BaPd$_5$Bi$_2$ (Immm) by r2SCAN => average volume of barium atoms by Bader partitioning 25.9 Å3, average volume of palladium atoms by Bader partitioning 20.2 Å3, average volume of bismuth atoms by Bader partitioning 24.5 Å3
C$_6$H$_8$FNO$_2$ (P2$_1$2$_1$2$_1$) by r²SCAN+rVV10 => average volume of carbon atoms by Bader partitioning 6.9 Å3, average volume of hydrogen atoms by Bader partitioning 5.4 Å3, average volume of oxygen atoms by Bader partitioning 13.6 Å3, average volume of nitrogen atoms by Bader partitioning 14.2 Å3, average volume of fluorine atoms by Bader partitioning 13.8 Å3
CaYRh (I4mm) by r²SCAN+rVV10 => average volume of calcium atoms by Bader partitioning 16.8 Å3, average volume of yttrium atoms by Bader partitioning 26.1 Å3, average volume of rhodium atoms by Bader partitioning 34.2 Å3
K3Ru2O6 (R3) by r2SCAN => average volume of potassium atoms by Bader partitioning 19.9 Å3, average volume of ruthenium atoms by Bader partitioning 10.7 Å3, average volume of oxygen atoms by Bader partitioning 15.4 Å3
Ba$_4$B$_8$TeO$_{19}$ (Cc) by r2SCAN => average volume of barium atoms by Bader partitioning 23.4 Å3, average volume of boron atoms by Bader partitioning 1.3 Å3, average volume of tellurium atoms by Bader partitioning 8.6 Å3, average volume of oxygen atoms by Bader partitioning 13.3 Å3
Rb4OBrCl (Cmcm) by r²SCAN+rVV10 => average volume of rubidium atoms by Bader partitioning 29.1 Å3, average volume of oxygen atoms by Bader partitioning 19.0 Å3, average volume of bromine atoms by Bader partitioning 48.7 Å3, average volume of chlorine atoms by Bader partitioning 43.3 Å3
Y2NiIr3 (R-3m) by r2SCAN => average volume of yttrium atoms by Bader partitioning 13.9 Å3, average volume of nickel atoms by Bader partitioning 13.0 Å3, average volume of iridium atoms by Bader partitioning 20.6 Å3
beta-Se$_2$Br$_2$ by r²SCAN+rVV10 => average volume of selenium atoms by Bader partitioning 28.6 Å3, average volume of bromine atoms by Bader partitioning 34.4 Å3